Simulation summary

A nanosheet of SbSe₂ [P3̄m1, trigonal] (3-layer slab) was studied in r2SCAN+D3(BJ), where its cleaving energy equals 0.37 J m⁻².
Within rVV10, a nanosheet of MoSeTe [Pnnm, orthorhombic] (2-layer slab) is found to have a cleaving energy of 0.48 J m⁻².
A nanosheet of RhPoBr [C2/m, monoclinic] (1L) was studied in BEEF-vdW, where its cleaving energy equals 0.19 J m⁻².
Within r2SCAN+D3(BJ), a nanosheet of Hf₂ZrSnS₈ [C2/m, monoclinic] (3-layer slab) is found to have a cleaving energy of 0.34 J m⁻².
Within optB88-vdW, a nanosheet of Sn₄PtS₈Se₂ [Cm, monoclinic] (2-layer slab) is found to have a cleaving energy of 0.38 J m⁻².
Within rVV10, a nanosheet of Hf₂TiS₅Se [Cm, monoclinic] (3-layer slab) is found to have a cleaving energy of 0.42 J m⁻².
A nanosheet of In₂Sb₂Se₃Te₃ [C2/m, monoclinic] (2-layer slab) was studied in rVV10 (remark: doubtful: the cells may differ in a second way, such as a distortion that only some of them made, so their differences needn't come from the stated change), where its cleaving energy equals 0.34 J m⁻².
A nanosheet of CaSn₂S₅ [Pmmn, orthorhombic] (3-layer slab) was studied in PET-OMat-S+D3(BJ) (machine-learned potential), where its cleaving energy equals 0.29 J m⁻².